Simulation summary

PBEsol predicts that trigonal MoGe$_2$C$_3$ in P3m1 has an enthalpy of formation of 0.53 eV atom⁻¹.
GFN1-xTB (tight binding) gives monoclinic Si$_3$C in C2/m (+1.5% biaxial strain in the (001) plane, other dimensions held) a density of states N(E) averaged over approximately E$_F$ ± 0.2 eV of 0.310 states/eV per atom, a total energy per atom referenced to zero strain of 5.491 meV per atom and a mean in-plane stress σ$_∥$ (positive = tensile) of 3.538 GPa.
r²SCAN gives MgVO3 in Cmcm (-3% uniaxial strain along [001], other dimensions held) a wavenumber of the lowest-lying optical phonon at the Brillouin zone centre (negative if imaginary) of 82.31 cm⁻¹.
SOGGA gives tetragonal barium mercury phosphide (Ba$_2$HgP$_2$) in I4/mmm a G$_{VRH}$ of 10.08 GPa, a Hill-averaged Young's modulus of 27.13 GPa, a C$_{11}$ of 63.39 GPa, a C$_{12}$ of 28.81 GPa, a C$_{13}$ of 2.37 GPa and a C$_{33}$ of 71.87 GPa.
r²SCAN gives CrB-type YSi in Cmcm (remark: without LO-TO splitting) a top zone-centre optical mode of 335 cm⁻¹.
r²SCAN predicts that tetragonal scandium indium nitride (Sc$_3$InN$_4$) in I4/mmm (+2% uniaxial strain along [001]) has a calculated direct gap E$_g$,dir of 1.119 eV.
LDA gives Sb2O5 in Fdd2 a calculated direct gap E$_g$,dir of 1.264 eV.
r²SCAN gives Zn3CdSSe2Te in P1 (+0.8% uniaxial strain along [001]) a wavenumber of the lowest-lying optical phonon at the Brillouin zone centre (negative if imaginary) of 59.71 cm⁻¹, a ⟨ε$_∞$⟩ of 6.620 and a directionally averaged long-wavelength refractive index of 2.573.
PET-OMat-S (machine-learned potential) predicts that tetragonal indium gallium phosphide (InGa$_2$P$_3$) in I$\bar{4}$m2 (+2.4% biaxial strain in the (001) plane) has a wavenumber of the lowest-lying optical phonon at the Brillouin zone centre (negative if imaginary) of 75.95 cm⁻¹, an average κ$_L$ at 300 K of 40.05 W/m-K, a κ$_L$ perpendicular to c at 300 K of 45.85 W/m-K and a lattice thermal conductivity (κ$_{xx}$ + κ$_{yy}$ + κ$_{zz}$)/3 at 300 K with one isotope per element of 41.37 W/m-K.
r²SCAN predicts that rhombohedral Mo-Au compound MoAu$_4$ in R$\bar{3}$m has a wavenumber of the lowest-lying optical phonon at the Brillouin zone centre (negative if imaginary) of 27.98 cm⁻¹.
LAK predicts that Rb2SeI4 in I4/mmm has a calculated band-gap energy of 1.72 eV.
PBEsol predicts that rhombohedral In$_2$Al$_5$P$_3$As$_4$ in R3m (-3% uniaxial strain along [0001]) has a static k value of 11.9.
PBEsol predicts that cubic Co-Cu compound Co$_7$Cu in Fm$\bar{3}$m has a magnetic moment of 1.40 μB/atom.
r²SCAN predicts that rhombohedral Ge$_3$Si$_{11}$ in R3m (+0.8% uniaxial strain along [1-100]) (remark: without LO-TO splitting) has a top zone-centre optical mode of 502 cm⁻¹.
PBEsol gives Ca2ZnSn in P4/mmm a density of states N(E) averaged over approximately E$_F$ ± 0.2 eV of 0.375 states/eV per atom, a Fermi-surface average of v$_F$ of 7.062 10⁵ m/s, a G$_{VRH}$ of 24.15 GPa, a Hill-averaged Young's modulus of 60.36 GPa, a C$_{11}$ of 79.45 GPa and a C$_{12}$ of 4.35 GPa.
HISS predicts that orthorhombic CsH$_2$I in Pmmn (+0.8% biaxial strain in the (001) plane) has a calculated band-gap energy of 5.85 eV.
MACE-MPA-0 (machine-learned potential) predicts that Zn5AuCu2 in I4/mmm has a B$_0$ of 101 GPa.
LDA (VWN) gives tetragonal Cs$_4$TeSe in P4/mmm a calculated band-gap energy of 1.51 eV.
BEEF-vdW predicts that cubic rubidium technetium fluoride (RbTcF$_6$) in Fm$\bar{3}$m (+1% biaxial strain in the (110) plane) (remark: doubtful: the average over energy may be far from the value at the Fermi level itself, and can even change the other way) has a density of states N(E) averaged over approximately E$_F$ ± 0.2 eV of 2.075 states/eV per atom.
HSEsol gives trigonal vanadium zirconium platinum sulfide (VZrPtS$_6$) in P3m1 a magnetic moment of 0.12 μB/atom.
PBEsol gives monoclinic HgGa$_2$S$_2$Se$_2$ in C2 (at 2 GPa) a wavenumber of the lowest-lying optical phonon at the Brillouin zone centre (negative if imaginary) of 49.12 cm⁻¹.
r²SCAN gives orthorhombic ZrMoSi$_4$C$_6$ in Pmm2 a wavenumber of the lowest-lying optical phonon at the Brillouin zone centre (negative if imaginary) of 73.70 cm⁻¹.
PBEsol predicts that tetragonal lithium bismuth sulfide (Li$_3$BiS$_4$) in I$\bar{4}$2m has a G$_{VRH}$ of 10.77 GPa, a Hill-averaged Young's modulus of 28.86 GPa, a C$_{11}$ of 36.83 GPa, a C$_{12}$ of 25.95 GPa and a C$_{13}$ of 26.62 GPa.
HSE06 gives tetragonal Rh-In compound RhIn$_2$ in P4/mmm a C$_{13}$ of 76.01 GPa, a C$_{33}$ of 225.1 GPa, a C$_{44}$ of 40.23 GPa, a ν (Hill average) of 0.307, a speed of sound (longitudinal, polycrystalline) of 4.447 km s⁻¹ and a polycrystalline shear wave velocity of 2.348 km s⁻¹.